Relaxed structures from a DFT study of Ga on Ge's site in Ge4SeS3 (P-1)

They can include metastable forms and reference structures, such as a clean host or a free molecule. Learned potentials proposed many of the starting structures, and made any amorphous part.

A periodic cell (GaGe31S24Se8, charge -1), relaxed in r2SCAN+rVV10:
64
Lattice="2.3529 -11.3034 -0.0003 -11.5463 -0.0593 -0.0006 -3.515 2.8268 -10.6645" pbc="T T T"
Ge -6.872 -7.433 -9.438
Ge -1.081 -7.357 -9.436
Ge -10.342 -4.642 -9.386
Ge -8.024 -1.801 -9.412
Ge -2.212 -1.774 -9.373
Ge -11.485 1.031 -9.389
Ge -4.482 -4.653 -9.281
Ge -5.676 1.051 -9.348
S -9.247 -7.854 -9.095
S -3.46 -7.833 -9.081
S -12.686 -5.049 -9.07
S -6.916 -5.027 -9.101
S -10.404 -2.207 -9.084
S -4.599 -2.212 -9.083
S -13.863 0.611 -9.099
S -8.07 0.621 -9.073
S -9.769 -5.034 -7.022
S -4.063 -5.014 -6.965
S -10.943 0.632 -7.03
S -5.14 0.618 -7.005
Se -6.376 -7.813 -6.945
Se -0.591 -7.769 -6.937
Se -7.509 -2.169 -6.928
Se -1.762 -2.078 -6.909
Ge -9.642 -7.423 -6.711
Ge -3.874 -7.369 -6.709
Ge -7.384 -4.7 -6.734
Ge -10.838 -1.77 -6.718
Ge -4.987 -1.79 -6.731
Ge -8.578 0.981 -6.717
Ge -2.76 1.003 -6.721
Ga -1.536 -4.688 -6.45
Ge -9.924 -9.543 -3.973
Ge -4.122 -9.519 -3.976
Ge -7.693 -6.775 -3.968
Ge -1.887 -6.735 -4.023
Ge -11.108 -3.92 -4.016
Ge -5.324 -3.871 -3.986
Ge -8.876 -1.139 -3.964
Ge -3.102 -1.087 -3.974
S -7.545 -9.178 -3.667
S -1.754 -9.165 -3.664
Se -10.943 -6.419 -3.715
Se -5.182 -6.395 -3.737
S -8.71 -3.532 -3.666
S -2.959 -3.487 -3.65
Se -12.137 -0.763 -3.744
Se -6.363 -0.742 -3.743
S -4.614 -9.177 -1.604
S 1.158 -9.16 -1.6
S -8.066 -6.351 -1.589
S -2.304 -6.313 -1.621
S -5.795 -3.522 -1.607
S -0.038 -3.499 -1.618
S -9.267 -0.7 -1.59
S -3.485 -0.67 -1.592
Ge -7.009 -9.579 -1.306
Ge -1.24 -9.55 -1.306
Ge -8.186 -3.927 -1.311
Ge -2.412 -3.907 -1.297
Ge -10.425 -6.809 -1.175
Ge -4.663 -6.755 -1.239
Ge -11.647 -1.15 -1.241
Ge -5.857 -1.108 -1.25

A periodic cell (GaGe31S24Se8, charge +1), relaxed in r2SCAN+rVV10:
64
Lattice="2.3529 -11.3034 -0.0003 -11.5463 -0.0593 -0.0006 -3.515 2.8268 -10.6645" pbc="T T T"
Ge -4.683 -4.547 -9.526
Ge -2.338 -1.637 -9.524
Ge -1.043 -7.567 -9.426
Ge -6.863 -7.433 -9.418
Ge -10.136 -4.653 -9.358
Ge -8.007 -1.767 -9.427
Ge -5.706 1.003 -9.358
Ge -11.474 0.994 -9.329
S -12.571 -5.151 -9.249
S -3.424 -7.875 -9.108
S -10.374 -2.253 -9.088
S -4.672 -2.143 -9.069
S -8.09 0.639 -9.062
S -9.221 -7.892 -9.047
S -6.999 -5.002 -9.046
S -13.886 0.66 -9.014
Ga -2 -4.323 -7.425
S -4.036 -5.074 -7.031
S -9.79 -5.041 -6.984
S -10.918 0.566 -6.982
S -5.203 0.661 -6.968
Se -6.323 -7.804 -6.931
Se -0.603 -7.702 -6.902
Se -7.544 -2.131 -6.909
Se -1.694 -2.098 -6.856
Ge -9.615 -7.451 -6.678
Ge -3.798 -7.486 -6.744
Ge -10.684 -1.835 -6.716
Ge -5.042 -1.739 -6.654
Ge -8.551 0.979 -6.679
Ge -7.42 -4.652 -6.639
Ge -2.848 1.059 -6.616
Ge -9.9 -9.575 -3.965
Ge -4.144 -9.517 -3.96
Ge -7.68 -6.786 -3.956
Ge -1.914 -6.731 -3.919
Ge -11.071 -3.904 -3.92
Ge -5.287 -3.867 -3.924
Ge -8.85 -1.136 -3.941
Ge -3.073 -1.125 -3.913
S -7.529 -9.191 -3.661
S -1.763 -9.134 -3.661
Se -10.939 -6.437 -3.723
Se -5.166 -6.391 -3.732
Se -12.112 -0.797 -3.715
Se -6.345 -0.735 -3.721
S -8.699 -3.545 -3.645
S -2.916 -3.517 -3.613
S -4.619 -9.175 -1.588
S 1.162 -9.161 -1.602
S -8.056 -6.369 -1.585
S -5.788 -3.528 -1.561
S -9.242 -0.708 -1.572
S -3.482 -0.674 -1.558
S -2.299 -6.337 -1.529
S 0.012 -3.511 -1.533
Ge -7.004 -9.589 -1.312
Ge -1.225 -9.56 -1.314
Ge -10.428 -6.809 -1.26
Ge -8.17 -3.948 -1.294
Ge -2.403 -3.902 -1.258
Ge -4.698 -6.763 -1.244
Ge -11.608 -1.134 -1.231
Ge -5.858 -1.105 -1.223

A periodic cell (GaGe31S24Se8, atomic moments summing to 0.6 μB), relaxed in r2SCAN+rVV10:
64
Lattice="2.3529 -11.3034 -0.0003 -11.5463 -0.0593 -0.0006 -3.515 2.8268 -10.6645" pbc="T T T"
Ge -6.858 -7.434 -9.421
Ge -1.081 -7.422 -9.45
Ge -10.271 -4.641 -9.396
Ge -8.017 -1.789 -9.42
Ge -2.232 -1.768 -9.381
Ge -11.472 1.005 -9.357
Ge -5.692 1.032 -9.362
Ge -4.509 -4.635 -9.334
S -9.229 -7.877 -9.073
S -3.456 -7.848 -9.088
S -12.654 -5.069 -9.113
S -6.909 -5.016 -9.061
S -10.393 -2.222 -9.082
S -4.606 -2.207 -9.063
S -13.859 0.596 -9.055
S -8.08 0.628 -9.071
S -4.02 -5.051 -6.968
S -9.78 -5.035 -7.025
S -10.925 0.599 -7.001
S -5.164 0.64 -6.999
Se -6.348 -7.812 -6.929
Se -0.596 -7.729 -6.944
Se -7.516 -2.15 -6.923
Se -1.72 -2.116 -6.87
Ga -1.689 -4.604 -6.826
Ge -9.63 -7.429 -6.705
Ge -3.842 -7.437 -6.712
Ge -7.407 -4.677 -6.692
Ge -10.764 -1.8 -6.707
Ge -5.006 -1.766 -6.696
Ge -8.558 0.974 -6.702
Ge -2.799 1.034 -6.685
Ge -9.914 -9.556 -3.962
Ge -4.15 -9.512 -3.972
Ge -7.693 -6.78 -3.956
Ge -1.907 -6.714 -3.989
Ge -11.101 -3.915 -3.987
Ge -5.32 -3.866 -3.958
Ge -8.871 -1.128 -3.96
Ge -3.092 -1.092 -3.95
S -7.541 -9.184 -3.659
S -1.777 -9.126 -3.687
Se -10.943 -6.432 -3.739
Se -5.182 -6.392 -3.733
S -8.725 -3.53 -3.671
Se -12.126 -0.774 -3.728
Se -6.358 -0.735 -3.741
S -2.954 -3.487 -3.641
S -4.618 -9.175 -1.596
S 1.147 -9.15 -1.595
S -8.077 -6.352 -1.583
S -2.303 -6.313 -1.61
S -5.811 -3.517 -1.594
S -0.02 -3.509 -1.611
S -9.254 -0.706 -1.584
S -3.494 -0.648 -1.587
Ge -7.008 -9.588 -1.305
Ge -1.251 -9.528 -1.321
Ge -8.199 -3.927 -1.308
Ge -2.408 -3.9 -1.291
Ge -10.451 -6.792 -1.237
Ge -4.672 -6.756 -1.245
Ge -11.628 -1.152 -1.239
Ge -5.867 -1.096 -1.247

A periodic cell (GaGe31S24Se8, charge -1), relaxed in r2SCAN+rVV10:
64
Lattice="2.3529 -11.3034 -0.0003 -11.5463 -0.0593 -0.0006 -3.515 2.8268 -10.6645" pbc="T T T"
Ga -12.561 -7.501 -9.622
Ge -6.824 -7.454 -9.398
Ge -10.329 -4.61 -9.367
Ge -4.489 -4.635 -9.357
Ge -8.035 -1.772 -9.412
Ge -2.221 -1.773 -9.404
Ge -11.476 1.024 -9.378
Ge -5.729 1.072 -9.368
S -9.212 -7.863 -9.1
S -3.51 -7.86 -9.136
S -12.677 -4.981 -9.114
S -6.883 -5.028 -9.074
S -10.402 -2.187 -9.07
S -4.601 -2.213 -9.085
S -13.861 0.594 -9.084
S -8.115 0.634 -9.063
Se -0.581 -7.771 -6.969
S -9.758 -5.027 -7.013
S -3.95 -5.038 -7.019
S -10.961 0.639 -7.009
S -5.166 0.65 -7.013
Se -6.347 -7.801 -6.903
Se -7.512 -2.158 -6.928
Se -1.752 -2.118 -6.905
Ge -3.802 -7.454 -6.796
Ge -1.564 -4.665 -6.773
Ge -9.646 -7.441 -6.721
Ge -7.386 -4.686 -6.713
Ge -10.802 -1.761 -6.698
Ge -5 -1.748 -6.724
Ge -8.588 0.984 -6.693
Ge -2.79 1.045 -6.702
Ge -9.943 -9.539 -3.979
Ge -4.141 -9.508 -3.965
Ge -7.694 -6.79 -3.961
Ge -1.89 -6.784 -4.019
Ge -5.304 -3.869 -3.958
Ge -3.075 -1.103 -3.954
Ge -11.115 -3.878 -3.949
Ge -8.896 -1.104 -3.929
Se -10.94 -6.406 -3.759
S -1.759 -9.183 -3.672
Se -5.182 -6.391 -3.731
S -8.736 -3.505 -3.655
S -2.935 -3.508 -3.651
Se -12.126 -0.748 -3.685
Se -6.379 -0.731 -3.724
S -7.577 -9.184 -3.623
S -4.594 -9.184 -1.598
S 1.122 -9.119 -1.617
S -8.096 -6.328 -1.593
S -2.286 -6.336 -1.623
S -5.799 -3.524 -1.593
S -0.002 -3.527 -1.585
S -3.491 -0.666 -1.582
S -9.261 -0.684 -1.546
Ge -1.257 -9.541 -1.3
Ge -10.48 -6.759 -1.254
Ge -8.195 -3.917 -1.303
Ge -2.383 -3.923 -1.295
Ge -7.017 -9.582 -1.226
Ge -4.65 -6.774 -1.248
Ge -5.856 -1.104 -1.238
Ge -11.618 -1.114 -1.133

A periodic cell (GaGe31S24Se8, charge +1), relaxed in r2SCAN+rVV10:
64
Lattice="2.3529 -11.3034 -0.0003 -11.5463 -0.0593 -0.0006 -3.515 2.8268 -10.6645" pbc="T T T"
Ga -1.351 -7.158 -9.858
Ge -6.784 -7.452 -9.434
Ge -10.315 -4.625 -9.432
Ge -4.525 -4.604 -9.368
Ge -13.744 -1.862 -9.408
Ge -7.989 -1.815 -9.419
Ge -5.677 1.042 -9.428
Ge -11.352 0.944 -9.31
S -3.514 -7.853 -9.197
S -12.717 -4.945 -9.196
S -9.11 -7.932 -9.074
S -6.899 -5.034 -9.064
S -10.375 -2.222 -9.103
S -4.598 -2.194 -9.076
S -13.752 0.539 -9.092
S -8.043 0.608 -9.094
Se -0.548 -7.787 -7.474
S -9.788 -5.051 -7.085
S -5.132 0.647 -7.086
S -3.963 -5.04 -7.023
S -10.86 0.575 -6.953
Se -6.272 -7.834 -6.94
Se -7.503 -2.17 -6.922
Se -1.72 -2.137 -6.911
Ge -9.706 -7.441 -6.781
Ge -3.749 -7.435 -6.773
Ge -1.589 -4.69 -6.761
Ge -2.775 1.085 -6.802
Ge -7.412 -4.708 -6.711
Ge -10.743 -1.841 -6.71
Ge -4.979 -1.753 -6.721
Ge -8.473 0.956 -6.714
Ge -5.305 -3.863 -3.961
Ge -8.823 -1.161 -4.024
Ge -3.061 -1.071 -3.956
Ge -9.916 -9.542 -3.884
Ge -4.233 -9.51 -3.924
Ge -7.724 -6.787 -3.901
Ge -1.999 -6.679 -3.905
Ge -11.091 -3.854 -3.925
Se -11.009 -6.393 -3.732
Se -5.203 -6.4 -3.721
S -8.706 -3.548 -3.652
Se -6.337 -0.729 -3.734
S -1.869 -9.084 -3.641
S -2.926 -3.473 -3.644
Se -12.109 -0.738 -3.574
S -7.57 -9.181 -3.462
S -8.119 -6.336 -1.558
S -5.773 -3.532 -1.593
S -9.172 -0.764 -1.59
S -3.499 -0.632 -1.6
S -4.712 -9.18 -1.513
S 1.057 -9.084 -1.513
S -2.356 -6.278 -1.539
S -0.015 -3.436 -1.506
Ge -1.349 -9.533 -1.275
Ge -8.167 -3.914 -1.28
Ge -2.442 -3.842 -1.272
Ge -7.02 -9.73 -1.168
Ge -4.747 -6.721 -1.213
Ge 1.038 -6.631 -1.227
Ge -5.848 -1.115 -1.234
Ge -11.492 -1.117 -1.135

A periodic cell (GaGe31S24Se8, atomic moments summing to 0.7 μB), relaxed in r2SCAN+rVV10 with forces of up to 0.17 eV/Å left:
64
Lattice="2.3529 -11.3034 -0.0003 -11.5463 -0.0593 -0.0006 -3.515 2.8268 -10.6645" pbc="T T T"
Ga -1.162 -7.337 -9.57
Ge -6.824 -7.448 -9.433
Ge -10.307 -4.629 -9.398
Ge -4.503 -4.628 -9.37
Ge -8.022 -1.79 -9.429
Ge -2.233 -1.767 -9.425
Ge -11.444 0.995 -9.358
Ge -5.702 1.04 -9.393
S -9.179 -7.888 -9.075
S -3.493 -7.871 -9.141
S -12.684 -4.994 -9.144
S -6.89 -5.026 -9.076
S -10.396 -2.216 -9.098
S -4.613 -2.208 -9.088
S -13.835 0.591 -9.075
S -8.083 0.626 -9.087
Se -0.553 -7.793 -7.098
S -9.767 -5.037 -7.042
S -3.946 -5.043 -7.024
S -10.915 0.609 -7
S -5.162 0.64 -7.039
Se -6.311 -7.823 -6.939
Se -7.517 -2.163 -6.937
Se -1.744 -2.13 -6.931
Ge -3.787 -7.447 -6.759
Ge -1.57 -4.668 -6.759
Ge -9.628 -7.436 -6.72
Ge -7.394 -4.69 -6.716
Ge -10.781 -1.798 -6.717
Ge -5.004 -1.76 -6.724
Ge -8.537 0.966 -6.711
Ge -2.792 1.017 -6.717
Ge -9.94 -9.531 -3.961
Ge -4.197 -9.509 -3.968
Ge -1.954 -6.728 -3.957
Ge -5.305 -3.864 -3.964
Ge -8.872 -1.132 -3.975
Ge -3.076 -1.099 -3.958
Ge -7.71 -6.782 -3.937
Ge -11.113 -3.858 -3.94
Se -10.981 -6.394 -3.763
S -1.824 -9.135 -3.68
Se -5.192 -6.391 -3.734
S -8.73 -3.528 -3.664
Se -6.366 -0.729 -3.74
S -7.579 -9.174 -3.577
S -2.932 -3.501 -3.647
Se -12.129 -0.735 -3.649
S -4.648 -9.182 -1.583
S 1.081 -9.103 -1.61
S -8.108 -6.334 -1.583
S -2.314 -6.316 -1.582
S -5.797 -3.529 -1.6
S -9.228 -0.712 -1.577
S -3.498 -0.651 -1.597
S -0.013 -3.48 -1.548
Ge -1.294 -9.532 -1.315
Ge -10.499 -6.741 -1.269
Ge -8.192 -3.916 -1.304
Ge -2.408 -3.892 -1.283
Ge -5.863 -1.109 -1.251
Ge -7.031 -9.63 -1.219
Ge -4.695 -6.761 -1.243
Ge -11.577 -1.102 -1.149

A periodic cell (GaGe31S24Se8, charge -1), relaxed in r2SCAN+rVV10:
64
Lattice="2.3529 -11.3034 -0.0003 -11.5463 -0.0593 -0.0006 -3.515 2.8268 -10.6645" pbc="T T T"
Ge -6.846 -7.409 -9.526
Ge -4.52 -4.63 -9.456
Ge -1.065 -7.4 -9.441
Ge -10.292 -4.643 -9.377
Ge -8.019 -1.782 -9.425
Ge -2.279 -1.73 -9.43
Ge -11.49 1.028 -9.372
Ge -5.676 1.02 -9.369
S -9.248 -7.869 -9.083
S -3.43 -7.866 -9.067
S -12.674 -5.036 -9.076
S -6.899 -5.009 -9.114
S -10.398 -2.221 -9.089
S -4.648 -2.167 -9.096
S -13.875 0.625 -9.051
S -8.076 0.629 -9.071
Se -6.331 -7.799 -6.987
S -9.732 -5.043 -7.023
S -3.982 -5.027 -7.042
S -10.936 0.622 -7.017
S -5.17 0.64 -6.996
Se -0.582 -7.752 -6.938
Se -7.517 -2.168 -6.938
Se -1.762 -2.115 -6.942
Ge -9.61 -7.447 -6.719
Ge -3.822 -7.417 -6.705
Ge -7.358 -4.691 -6.732
Ge -1.626 -4.643 -6.701
Ge -10.8 -1.778 -6.721
Ge -5 -1.765 -6.728
Ge -8.562 0.992 -6.704
Ge -2.806 1.027 -6.665
Ge -4.136 -9.504 -3.966
Ge -7.673 -6.786 -3.977
Ge -1.933 -6.773 -3.967
Ge -11.11 -3.897 -3.955
Ge -5.312 -3.88 -3.986
Ge -9.943 -9.511 -3.893
Ge -8.871 -1.114 -3.942
Ge -3.132 -1.077 -3.888
S -7.543 -9.182 -3.687
Se -10.956 -6.417 -3.736
Se -5.162 -6.404 -3.738
S -8.738 -3.52 -3.659
S -2.952 -3.503 -3.689
Se -12.152 -0.745 -3.739
Se -6.36 -0.738 -3.74
S -1.81 -9.133 -3.644
S -4.64 -9.178 -1.575
S -8.058 -6.342 -1.604
S -2.311 -6.297 -1.587
S -5.795 -3.555 -1.613
S -0.048 -3.476 -1.593
S -9.278 -0.676 -1.581
S 1.206 -9.138 -1.549
S -3.477 -0.722 -1.55
Ge -7.043 -9.549 -1.32
Ge -10.426 -6.828 -1.252
Ge -8.179 -3.934 -1.311
Ge -2.448 -3.876 -1.321
Ge -11.657 -1.115 -1.265
Ge -5.81 -1.136 -1.259
Ge -4.676 -6.763 -1.236
Ga -1.317 -9.49 -1.117

A periodic cell (GaGe31S24Se8, charge +1), relaxed in r2SCAN+rVV10:
64
Lattice="2.3529 -11.3034 -0.0003 -11.5463 -0.0593 -0.0006 -3.515 2.8268 -10.6645" pbc="T T T"
Ge -6.802 -7.298 -9.531
Ge -12.554 -7.487 -9.406
Ge -4.615 -4.63 -9.449
Ge -8.038 -1.776 -9.424
Ge -2.229 -1.788 -9.426
Ge -11.408 1.001 -9.38
Ge -10.299 -4.63 -9.349
Ge -5.637 0.983 -9.334
S -3.354 -7.902 -9.072
S -9.123 -7.849 -9.144
S -6.973 -4.952 -9.06
S -10.416 -2.206 -9.068
S -4.629 -2.23 -9.136
S -13.812 0.587 -9.102
S -8.051 0.64 -9.067
S -12.67 -5.068 -9.046
Se -6.302 -7.791 -7.083
S -4.006 -5.04 -7.13
S -9.774 -5.047 -6.988
S -10.924 0.627 -7.016
S -5.106 0.601 -6.991
Se -0.489 -7.81 -6.917
Se -7.535 -2.122 -6.923
Se -1.768 -2.129 -6.919
Ge -9.53 -7.444 -6.737
Ge -3.812 -7.418 -6.739
Ge -1.651 -4.659 -6.707
Ge -7.417 -4.64 -6.652
Ge -10.79 -1.782 -6.703
Ge -5.006 -1.814 -6.73
Ge -8.545 0.995 -6.725
Ge -2.716 0.965 -6.732
Ge -11.123 -3.872 -3.957
Ge -8.884 -1.092 -3.955
Ge -3.091 -1.094 -3.952
Ge -9.991 -9.536 -3.931
Ge -4.179 -9.498 -3.943
Ge -7.794 -6.725 -3.924
Ge -1.974 -6.701 -3.89
Ge -5.353 -3.815 -3.948
Se -5.266 -6.347 -3.765
Se -11.009 -6.403 -3.697
S -8.742 -3.497 -3.661
Se -12.144 -0.75 -3.7
Se -6.369 -0.706 -3.697
S -7.64 -9.123 -3.631
S -2.966 -3.487 -3.635
S -1.862 -9.077 -3.404
S -4.726 -9.12 -1.625
S -8.15 -6.305 -1.554
S -2.395 -6.281 -1.56
S -5.837 -3.489 -1.566
S -0.031 -3.495 -1.584
S -9.264 -0.675 -1.583
S 1.132 -9.101 -1.498
S -3.493 -0.728 -1.51
Ga -1.078 -9.735 -1.29
Ge -7.068 -9.561 -1.268
Ge -4.786 -6.697 -1.278
Ge -8.241 -3.875 -1.296
Ge -2.438 -3.869 -1.265
Ge 1.029 -6.673 -1.209
Ge -11.615 -1.143 -1.201
Ge -5.882 -1.089 -1.214

A periodic cell (GaGe31S24Se8, atomic moments summing to 0.7 μB), relaxed in r2SCAN+rVV10 with forces of up to 0.17 eV/Å left:
64
Lattice="2.3529 -11.3034 -0.0003 -11.5463 -0.0593 -0.0006 -3.515 2.8268 -10.6645" pbc="T T T"
Ge -6.823 -7.369 -9.532
Ge -4.568 -4.631 -9.47
Ge -12.59 -7.468 -9.439
Ge -10.286 -4.64 -9.373
Ge -8.026 -1.783 -9.434
Ge -2.26 -1.752 -9.444
Ge -11.457 1.019 -9.39
Ge -5.663 1.003 -9.363
S -9.197 -7.86 -9.121
S -3.401 -7.88 -9.09
S -12.667 -5.05 -9.075
S -6.94 -4.987 -9.101
S -10.404 -2.217 -9.095
S -4.641 -2.197 -9.131
S -13.85 0.611 -9.09
S -8.066 0.632 -9.086
S -3.995 -5.028 -7.102
Se -6.316 -7.802 -7.038
S -9.75 -5.044 -7.015
S -10.932 0.625 -7.032
S -5.141 0.631 -7.002
Se -0.536 -7.783 -6.941
Se -7.526 -2.149 -6.942
Se -1.765 -2.122 -6.949
Ge -9.572 -7.446 -6.739
Ge -3.817 -7.414 -6.738
Ge -7.38 -4.671 -6.708
Ge -1.64 -4.649 -6.719
Ge -10.798 -1.778 -6.731
Ge -5.007 -1.781 -6.741
Ge -8.556 0.986 -6.729
Ge -2.762 0.995 -6.714
Ge -4.14 -9.509 -3.986
Ge -7.731 -6.758 -3.959
Ge -11.111 -3.882 -3.971
Ge -5.332 -3.85 -3.975
Ge -8.875 -1.113 -3.96
Ge -9.973 -9.518 -3.938
Ge -1.936 -6.748 -3.95
Ge -3.118 -1.088 -3.924
Se -5.211 -6.378 -3.763
S -7.595 -9.154 -3.668
Se -10.97 -6.407 -3.734
S -8.737 -3.517 -3.67
S -2.961 -3.5 -3.67
Se -12.152 -0.741 -3.733
Se -6.361 -0.728 -3.731
S -1.81 -9.119 -3.549
S -4.673 -9.156 -1.632
S 1.165 -9.117 -1.553
S -8.098 -6.327 -1.586
S -2.335 -6.301 -1.593
S -5.814 -3.523 -1.597
S -0.037 -3.489 -1.6
S -9.27 -0.679 -1.595
S -3.481 -0.714 -1.543
Ge -7.042 -9.559 -1.305
Ge -4.713 -6.74 -1.273
Ge -8.206 -3.909 -1.309
Ge -2.436 -3.882 -1.303
Ge -11.637 -1.131 -1.252
Ga -1.185 -9.612 -1.224
Ge -10.47 -6.777 -1.248
Ge -5.847 -1.113 -1.246

A periodic cell (GaGe31S24Se8, charge +1), relaxed in r2SCAN+rVV10 with forces of up to 0.12 eV/Å left:
64
Lattice="2.3529 -11.3034 -0.0003 -11.5463 -0.0593 -0.0006 -3.515 2.8268 -10.6645" pbc="T T T"
Ge -6.814 -7.37 -9.462
Ge -1.053 -7.441 -9.398
Ge -4.573 -4.641 -9.391
Ge -8.05 -1.787 -9.423
Ge -2.251 -1.795 -9.426
Ge -11.435 0.991 -9.372
Ge -10.312 -4.651 -9.348
Ge -5.676 0.996 -9.34
S -9.166 -7.872 -9.123
S -3.41 -7.888 -9.079
S -12.694 -5.08 -9.056
S -10.425 -2.225 -9.074
S -4.636 -2.227 -9.117
S -13.84 0.574 -9.105
S -8.083 0.633 -9.074
S -6.959 -4.983 -9.047
S -4.012 -5.041 -7.056
Se -6.342 -7.803 -6.993
S -9.789 -5.063 -6.994
S -10.944 0.605 -7.007
S -5.14 0.603 -7.001
Se -0.533 -7.819 -6.915
Se -7.546 -2.138 -6.928
Se -1.773 -2.143 -6.918
Ge -9.572 -7.462 -6.737
Ge -3.838 -7.433 -6.729
Ge -7.426 -4.659 -6.669
Ge -1.646 -4.673 -6.707
Ge -10.796 -1.803 -6.707
Ge -5.026 -1.806 -6.734
Ge -8.564 0.978 -6.719
Ge -2.754 0.96 -6.741
Ge -9.903 -9.568 -4.016
Ge -4.254 -9.53 -3.979
Ge -11.111 -3.888 -3.981
Ge -5.341 -3.854 -3.966
Ge -3.049 -1.185 -4.043
Ge -8.886 -1.127 -3.975
Ge -7.764 -6.757 -3.939
Ge -1.97 -6.656 -3.938
Se -11.002 -6.417 -3.736
Se -5.247 -6.374 -3.744
S -8.734 -3.528 -3.678
Se -12.119 -0.78 -3.715
Se -6.377 -0.727 -3.737
S -7.582 -9.16 -3.639
S -1.877 -9.089 -3.64
S -2.941 -3.549 -3.647
Ga -0.958 -9.845 -1.722
S -4.67 -9.156 -1.628
S 1.151 -9.109 -1.554
S -8.147 -6.326 -1.572
S -2.352 -6.343 -1.574
S -5.835 -3.506 -1.592
S -0.016 -3.526 -1.594
S -3.511 -0.766 -1.56
S -9.251 -0.709 -1.591
Ge -7.023 -9.595 -1.26
Ge -4.747 -6.735 -1.254
Ge -8.234 -3.899 -1.312
Ge -2.41 -3.92 -1.264
Ge 1.026 -6.658 -1.242
Ge -11.602 -1.173 -1.196
Ge -5.926 -1.104 -1.243

A periodic cell (GaGe31S24Se8, charge +1), relaxed in r2SCAN+rVV10 with forces of up to 0.16 eV/Å left:
64
Lattice="2.3529 -11.3034 -0.0003 -11.5463 -0.0593 -0.0006 -3.515 2.8268 -10.6645" pbc="T T T"
Ge -12.527 -7.462 -9.46
Ge -6.834 -7.283 -9.548
Ge -4.643 -4.599 -9.482
Ge -8.05 -1.772 -9.453
Ge -10.29 -4.624 -9.361
Ge -13.761 -1.862 -9.444
Ge -11.402 0.998 -9.406
Ge -5.669 0.97 -9.415
S -9.142 -7.851 -9.163
S -3.384 -7.867 -9.21
S -4.624 -2.218 -9.155
S -12.66 -5.064 -9.057
S -6.992 -4.933 -9.08
S -10.42 -2.203 -9.085
S -13.802 0.57 -9.132
S -8.068 0.648 -9.098
S -4.03 -5.009 -7.168
Se -6.33 -7.774 -7.102
S -5.118 0.626 -7.058
S -9.781 -5.049 -7.001
S -10.916 0.628 -7.039
Se -0.516 -7.814 -6.949
Se -7.537 -2.114 -6.949
Se -1.758 -2.135 -6.932
Ge -9.555 -7.452 -6.754
Ge -3.842 -7.383 -6.807
Ge -5.017 -1.781 -6.753
Ge -2.731 0.965 -6.775
Ge -1.666 -4.664 -6.711
Ge -7.421 -4.634 -6.665
Ge -10.784 -1.782 -6.717
Ge -8.54 1.004 -6.741
Ge -7.766 -6.734 -3.958
Ge -11.121 -3.898 -3.966
Ge -5.343 -3.824 -3.988
Ge -8.856 -1.076 -3.967
Ge -9.976 -9.542 -3.92
Ge -4.005 -9.494 -3.86
Ge -3.078 -1.079 -3.949
Ge -1.92 -6.845 -3.82
Se -5.239 -6.357 -3.809
S -7.605 -9.13 -3.666
Se -10.981 -6.429 -3.685
S -8.738 -3.493 -3.685
S -2.956 -3.495 -3.678
Se -12.116 -0.764 -3.729
Se -6.333 -0.709 -3.703
S -1.759 -9.142 -3.102
S -4.724 -9.108 -1.598
S -8.104 -6.306 -1.581
S -5.823 -3.512 -1.596
S -0.033 -3.497 -1.603
S -9.248 -0.672 -1.6
S 1.259 -9.129 -1.483
S -2.4 -6.257 -1.547
S -3.438 -0.816 -1.502
Ge -7.068 -9.553 -1.3
Ge -4.79 -6.68 -1.307
Ge -8.223 -3.881 -1.327
Ge -2.451 -3.848 -1.311
Ge -10.458 -6.764 -1.203
Ge -11.598 -1.151 -1.239
Ge -5.844 -1.117 -1.223
Ga -0.884 -9.868 -0.935
